{"formula": "Y2GaSi2", "sg": "P4/mbm", "case": "neutral Ga vacancy (V_Ga), 30 atoms/cell", "xc": "r2SCAN", "N(E) within ~0.4 eV of EF [states/eV per atom]": 0.338}
{"formula": "TiP2O6F2", "sg": "P-3", "xc": "LDA+U", "remark": "doubtful", "electron band mass [m_e]": 1.86}
{"formula": "NbW3Se8", "sg": "Pmm2", "case": "As on the Se site (As_Se) (site 2 of 4), 1 in every 16 substituted", "xc": "GFN1-xTB (tight binding)", "N(E) within ~0.4 eV of EF [states/eV per atom]": 0.492}
{"formula": "Ca5TaN4F2", "sg": "Amm2", "case": "neutral Ca vacancy (V_Ca) (5-fold site), 36 atoms/cell", "xc": "HSE06", "remark": "doubtful: a missing or small moment may come from starting with too little spin, or none", "N(E) within ~0.4 eV of EF [states/eV per atom]": 0.073}
{"formula": "palmierite-type barium orthovanadate", "case": "Rb on the Ba site (Rb_Ba) (6-fold site), 1 in every 6 substituted", "xc": "PBEsol", "total magnetic moment per cell [μB]": 1, "largest atomic spin magnetic moment [μB]": 0.230}
{"formula": "In3AsS3(010) surface", "sg": "Cm", "case": "slab thickness = 6.1 Å", "xc": "PBEsol", "E_vac − E_VBM [eV]": 5.49}
{"formula": "SrNiGeN(100) surface", "sg": "P4/nmm", "case": "slab thickness = 5.6 Å", "xc": "PBEsol+DMFT", "highest long-lived on-site d-electron moment in the paramagnetic (PM) phase [μB]": 0.015, "largest unscreened (instantaneous) d-shell local moment [μB]": 0.631, "m*/m_band": 1.006}
{"formula": "Ti2GaC", "sg": "R3m", "case": "Al on the Ga site (Al_Ga), doped with 14.3% aluminum", "xc": "mTASK", "N(E) within ~0.4 eV of EF [states/eV per atom]": 0.328}
{"formula": "Rh3Cu", "sg": "P-6m2", "case": "neutral Rh-on-Cu antisite (Rh_Cu), 36 atoms/cell", "xc": "r2SCAN+SOC", "N(E) within ~0.4 eV of EF [states/eV per atom]": 1.441}
{"formula": "Mg2Cd3S3Se2", "sg": "R3m", "xc": "PET-MAD-S 1.6+D3(BJ) (machine-learned potential)", "elastic tensor component C44 [GPa]": 15.22, "Hill-averaged Poisson ratio": 0.360, "polycrystalline longitudinal elastic wave velocity vl [km/s]": 4.325, "polycrystalline shear wave velocity [km/s]": 2.020, "Debye temperature from elastic constants [K]": 230.9}
{"formula": "In2Al2PAs3(11-20) surface", "sg": "P3m1", "case": "slab thickness = 8.2 Å", "xc": "r2SCAN", "E_surf [J/m^2]": 0.56}
{"formula": "Fe4RhNi3", "sg": "Pmma", "xc": "r2SCAN", "cell length a [Å]": 8.383, "lattice constant b [Å]": 5.186, "unit cell dimension c [Å]": 4.349}
{"formula": "GaAl6N3P4", "sg": "R3m", "case": "neutral Al vacancy (V_Al) (site 5 of 6), 42 atoms/cell", "xc": "HSE06", "remark": "doubtful", "total magnetic moment per cell [μB]": 1.06}
{"formula": "Ta2MoAlN2", "sg": "P21/m", "case": "W on the Ta site (W_Ta) (site 1 of 2), 1 in every 8 substituted", "xc": "r2SCAN", "cell length a [Å]": 5.915, "lattice constant b [Å]": 3.110, "unit cell dimension c [Å]": 7.945, "mean distance between the dopant and its 5 nearest neighbours [Å]": 2.208, "change in cell volume per atom [%]": -0.490}
{"formula": "niobium diphosphide(110) surface", "sg": "C2/m", "case": "slab thickness = 12.0 Å", "xc": "r2SCAN", "calculated E_gap [eV]": 0.00}
{"formula": "YSc4AlN6", "sg": "Cm", "case": "neutral N vacancy (V_N) (next to 2 Al and 4 Sc), 24-atom supercell, elemental reference states", "xc": "SCAN", "remark": "doubtful: it includes the strain energy of another functional's geometry", "formation energy E_f [eV]": 3.84}
{"formula": "BaCo2Si2(101) surface", "sg": "I4/mmm", "case": "slab thickness = 11.1 Å", "xc": "r2SCAN", "N(E) within ~0.2 eV of EF [states/eV per atom]": 0.438}
{"formula": "Sb8Te3", "sg": "C2/m", "xc": "r2SCAN-L", "N(E) within ~0.4 eV of EF [states/eV per atom]": 0.171}
{"formula": "Ti3Ga2N(001) surface", "sg": "P4132", "case": "slab thickness = 8.5 Å", "xc": "HSE06", "work function Φ [eV]": 3.78}
{"formula": "AlSbSe4", "sg": "C2/m", "case": "neutral Sb vacancy (V_Sb), 36-atom supercell, elemental reference states", "xc": "rVV10", "formation energy E_f [eV]": 1.63}
{"formula": "Na2PdCl6", "case": "sheet", "xc": "HSEsol", "electron affinity (EA) [eV]": 5.79}
{"formula": "K2TiBr4I2(001) surface", "sg": "C2/m", "case": "slab thickness = 6.2 Å", "xc": "HSE06", "calculated Eg (direct) [eV]": 2.376}
{"formula": "ZrV4Ru5", "sg": "P4/mmm", "case": "neutral Zr-on-Ru antisite (14-fold site), 40-atom cell", "xc": "r2SCAN", "N(E) within ~0.4 eV of EF [states/eV per atom]": 0.979}
{"formula": "CoPd3Se6", "sg": "R-3", "xc": "r2SCAN", "N(E) within ~0.4 eV of EF [states/eV per atom]": 0.480, "G_VRH [GPa]": 25.23, "VRH Young's modulus [GPa]": 67.25, "elastic tensor component C11 [GPa]": 133.4, "elastic tensor component C12 [GPa]": 61.02, "elastic tensor component C13 [GPa]": 46.74}
{"formula": "Rb4Li4SeSTe2", "sg": "I4mm", "xc": "r2SCAN", "electron band mass [m_e]": 0.29}
{"formula": "BiAsS3(001) surface", "sg": "Pnma", "case": "slab thickness = 13.0 Å", "xc": "r2SCAN+rVV10", "electron affinity (EA) [eV]": 4.51}
{"formula": "HfNi2B2", "sg": "I4/mmm", "case": "(100) surface, 5.1 Å film", "xc": "r2SCAN", "N(E) within ~0.2 eV of EF [states/eV per atom]": 0.815}
{"formula": "Sc2O", "sg": "I41/amd", "xc": "SCAN+rVV10", "remark": "doubtful: it includes the strain energy of another functional's geometry", "E_form [eV atom⁻¹]": -2.22}
{"formula": "Y2CoAg(110) surface", "sg": "P4/mmm", "case": "slab thickness = 7.1 Å", "xc": "PBEsol", "work function Φ [eV]": 3.41}
{"formula": "Sc2SiSe", "sg": "R-3m", "case": "(11-20) surface, 11.3 Å film", "xc": "PET-OMat-S (machine-learned potential)", "E_surf [J/m^2]": 1.17}
{"formula": "TaSn2(11-20) surface", "sg": "P6222", "case": "slab thickness = 11.6 Å", "xc": "OFR2", "remark": "doubtful: it includes the strain energy of another functional's geometry", "E_surf [J/m^2]": 1.25}
{"formula": "Al8PAs3Sb4", "sg": "Pm", "case": "In on the Al site (In_Al) (site 7 of 8), 1 in every 16 substituted", "xc": "r2SCAN", "substitution energy [eV]": 0.43}